At the DFT (r2SCAN) level, the zinc-blende TaC(110) surface (10.1 Å film) shows an E_vac − EF of 3.99 eV. When TaC (Fm-3m) is measured, the work function is 3.7 eV (approximate, in vacuum). According to PET-OMat-S (machine-learned potential), the (0001) surface of β-Si3N4 (P63/m) (7.3 Å film) has a specific surface energy of 2.72 J/m². In the lab, Si3N4 (phase not stated) shows a mean surface energy of 1.8 J/m² (clean powder). At the DFT-PBEsol level, the Bi₂Mg₂Ca(11-20) surface (No. 164) (7.1 Å film) shows a specific surface energy of 0.64 J/m². At the DFT-PBEsol level, InMgMn₆C₂ (No. 225) shows a formation energy of -0.02 eV/atom. At the DFT (r2SCAN) level, MgMn6SnGe5 (P-6m2) shows a mass density of 7.111 g/cm³, an average nearest-neighbor distance ⟨dNN⟩ of 2.576 Å, an a-axis lattice constant of 5.182 Å, a c-axis length of 8.391 Å, an average distance between Sn and its 6 nearest neighbours of 2.643 Å and an average distance between Ge and its 6 nearest neighbours of 2.608 Å. According to DFT-PBEsol, CoCuLaGe₂ (No. 119) has a formation energy of -0.56 eV/atom. According to DFT-PBEsol, a neutral hydrogen interstitial (Hᵢ) in NbYO₄ (No. 13) (24-atom cell) (remark: doubtful) has a highest spin moment of any atom of 0.441 Bohr magnetons. At the DFT-PBEsol level, substitutional lithium on the magnesium site (Li_{Mg}) (4-fold site) in AlMg₂N₂I (No. 119) (1 in 10) shows a substitution energy E_sub of 2.04 eV.